Computed values

compound; symmetry; case; experiment; theory; result
dugganite-type Pb3Zn3V2TeO14; -; -; band gap 3.68 eV (trigonal); HSE06; computed band gap 4.25 eV
CdZnPb2As4; I-4; -; -; r2SCAN+rVV10; "density ρ 6.65 g/cm³; E_compound − E_competing phases 104 meV atom⁻¹; atomization energy per atom 2.74 eV/atom; DOS at the Fermi level 0.02 per eV per atom"
MgCdO2; R-3m; -; -; an optimally tuned hybrid (PBE-based); "tuned percentage of short-range HF exchange 24.4 %; spatial spread of the Wannier orbital on which the hybrid functional is tuned 1.59 Å²"
Zr3MnOs2; P4/mmm; -; -; r²SCAN; "density ρ 10.98 g/cm³; E_compound − E_competing phases 50 meV atom⁻¹; atomization energy per atom 6.50 eV/atom; DOS at the Fermi level 0.66 per eV per atom"
Zn5Te4Se; I-4; non-spin-polarized; -; r2SCAN+rVV10; enthalpy of formation -0.58 eV/atom
Mg2VO3; P-3m1; -; -; r2SCANh; "computed smallest direct band-gap energy E_g,dir 3.34 eV; density ρ 4.33 g/cm³; E_compound − E_competing phases -11 meV atom⁻¹"
CaMg4Au2; P4_2/mnm; -; -; r2SCAN, for the best-conducting or the mean polarisation; lowest plasmon energy ħω_p (highest-conductivity or averaged polarization) 9.14 eV
CaIn2O4; P21/c; -; -; r2SCANh; net spin moment 0.00 Bohr magnetons per atom